N12 predicts that a Hf-on-Y substitution (Hf_Y) in monoclinic YP5 (P21/m) (1 in 6) has a computed highest occupied to lowest unoccupied eigenvalue gap of 0.000 eV.

DFT-HSE06 gives a S-on-P substitution (S_P) (site 2 of 2) in rhombohedral In6NP4As (R3) (1 in 8) a computed highest occupied to lowest unoccupied eigenvalue gap of 0.000 eV.

DFT (LDA) gives neutral antisite Ga on the Se sublattice (Ga_Se) (site 1 of 2) in trigonal Ga3AlSe2S2 (P3m1) (32-atom cell) (remark: doubtful: the moment doesn't fit the electron count, so bands are partly filled on this k-mesh) a computed highest occupied to lowest unoccupied eigenvalue gap of 0.000 eV.

AM05 gives a neutral vacant Se site (Va_Se) (site 4 of 5) in monoclinic Sn2BiSbSe5 (Cm) (36-atom cell) a computed highest occupied to lowest unoccupied eigenvalue gap of 0.000 eV.